DFT results

| crystal | symmetry | functional | remark | energy of mixing ΔE_mix (reference states: Ru3Ge and Ru3Ga, both in space group P63/mmc) [meV atom⁻¹] |
|---|---|---|---|---|
| GaRu6Ge | P-6m2 | LAK | doubtful: the cell and its end members may not have kept one structure | -0.837 |